Computed values

1. Ga₆TeSe₂S₃, two-dimensional (2D) nanosheet: DFT-PBE (remark: doubtful: the cell and its end members may not have kept one structure) ΔE_mix vs. isostructural 2D Ga₂SeS and 2D Ga₂TeS -2.926 meV atom⁻¹